SevenNet-l3i5 (machine-learned potential) predicts that the (110) surface of Fe2Co (I4/mmm) (5.9 Å film) has a surface energy of 3.10 J/m^2.